Computed values

According to RPBE ΔSCF on r2SCAN+rVV10 geometries, a surface Mo atom (bonded to O and 10 Mo, and to 2 O of the adsorbate; 1.1 Å below the adsorbate-free surface's top heavy atom; one of 3 alike) beside intact adsorbed RuO4 on Mo(110) slab with a p(2×1) array of O adatoms in threefold-coordinated hollows (½ monolayer) (coverage 0.89 per nm²) (remark: its lab check passed, but had no case like this; partly dissociated, with a bond stretched by over 18%; at best metastable, as a reacted form is lower; a bond of the surface opens) has a Mo 3d5/2 binding energy (referenced to the Fermi level, calibrated to one measured line) of 228.39 eV and an EB(Mo 3d5/2) − EB(substrate Mo 3d5/2) of 0.49 eV.